compound, symmetry, case, theory, remark, result
ordered AlSb0.5P0.5, "P-4m2, No. 115", -, r²SCAN, -, hole mass (harmonic mean over directions) 0.259 m_e; highest zone-centre vibration of the computed cell 388.0 cm⁻¹; energy of mixing from AlSb and AlP in the F-43m structure 80.64 meV/atom
ordered Ga0.6Al0.4Sb, -, "(11-20) slab, slab thickness ca. 9 Å, Miller indices {110} in the underlying cubic lattice, Bi substitution at the outermost Sb positions", PBE, -, mean distance to the nearest neighbour 2.696 Å; height between the outermost atoms 7.467 Å; distance from a replaced site to the nearest atom of the rest of the film 2.737 Å
TiCrP (10-10) surface, "P-62m, No. 189", 16.5 Å slab, PBEsol, doubtful, density of states within about 0.2 eV of the Fermi level 0.680 states/eV per atom
WMoC, I-4m2, "Si substituting for C (next to 2 Mo and 4 W), 1 in 10", SevenNet-0 (machine-learned potential), -, substitution energy 2.69 eV
galena (PbS), -, "(110) facet, 8.3 Å slab", PBEsol, -, mean distance to the nearest neighbour 2.720 Å; distance between the film's outermost nuclei 6.321 Å; shortest distance between two atoms 2.715 Å
L12 NbRu3, -, "Nb_Ru⁰, in the ruthenium-rich limit, using a cell of 32 atoms", SevenNet-0 (machine-learned potential), -, defect formation energy 0.54 eV
Mg2Zn, -, "(001) slab, thickness ≈ 10 Å, indexed as {0001} in the underlying hexagonal cell, In substituted for the outermost Mg", PBE, doubtful, density of states within about 0.2 eV of the Fermi level 0.413 states/eV per atom
AlTaO4, "C2/m, No. 12", "Cl_O (site 1 of 4), site fraction 1/24", r²SCAN, -, net spin moment of the cell 1 μB; largest spin moment on one atom 0.170 μB